Calculated properties

Crystal & Case & Functional & Remark & Rate coefficient for ionization by electron impact (Maxwell–Boltzmann distribution, k_BT_e = 2 eV) [m³/s] & Rate coefficient for ionization by electron impact (Maxwell–Boltzmann distribution, k_BT_e = 3 eV) [m³/s] & Rate coefficient for ionization by electron impact (Maxwell–Boltzmann distribution, k_BT_e = 5 eV) [m³/s] & Rate coefficient for ionization by electron impact (Maxwell–Boltzmann distribution, k_BT_e = 10 eV) [m³/s] \\
\hline
gaseous Ti(OEt) & name: ethoxotitanium & binary-encounter-Bethe (BEB) theory on Hartree-Fock orbitals with an ωB97M-V threshold & not checked against measurements; Hartree-Fock's electronic state may differ from DFT's; a ground state's spin is unsure & 1.7e-15 & 7e-15 & 2.7e-14 & 1e-13 \\
gaseous CClBrI & name: bromochloroiodomethyl radical & binary-encounter-Bethe (BEB) theory on Hartree-Fock orbitals with an ωB97M-V threshold & not checked against measurements & 5.6e-16 & 3.9e-15 & 2.3e-14 & 1.1e-13 \\
gaseous TaHCl & name: chlorohydridotantalum & binary-encounter-Bethe (BEB) theory on Hartree-Fock orbitals with an ωB97M-V threshold & not checked against measurements; Hartree-Fock's electronic state may differ from DFT's; a ground state's spin is unsure & 5.6e-16 & 3.5e-15 & 1.8e-14 & 7.9e-14 \\
gaseous 4-NCC6H4NH2 & name: 4-aminobenzonitrile & binary-encounter-Bethe (BEB) theory on Hartree-Fock orbitals with an ωB97M-V threshold & not checked against measurements & 5.2e-16 & 3.6e-15 & 2.1e-14 & 1.1e-13 \\
gaseous Ni(CO)2(NCMe) & name: (acetonitrile)dicarbonylnickel & binary-encounter-Bethe (BEB) theory on Hartree-Fock orbitals with an ωB97M-V threshold & not checked against measurements; its ionization threshold is unsure; Hartree-Fock's electronic state may differ from DFT's & 4.7e-16 & 2.6e-15 & 1.5e-14 & 8e-14 \\
gaseous Ge(tBu)Cl3 & name: (tert-butyl)trichlorogermane & binary-encounter-Bethe (BEB) theory on Hartree-Fock orbitals with an ωB97M-V threshold & not checked against measurements & 2.8e-16 & 2.9e-15 & 2.3e-14 & 1.4e-13 \\
gaseous MoCl(CO)4 & name: tetracarbonylchloromolybdenum & binary-encounter-Bethe (BEB) theory on Hartree-Fock orbitals with an ωB97M-V threshold & not checked against measurements; Hartree-Fock's electronic state may differ from DFT's & 4.5e-16 & 3.3e-15 & 2e-14 & 1.1e-13 \\
gaseous BMeBr & name: bromo(methyl)boron & binary-encounter-Bethe (BEB) theory on Hartree-Fock orbitals with an ωB97M-V threshold & not checked against measurements & 4e-16 & 2.6e-15 & 1.4e-14 & 6.8e-14 \\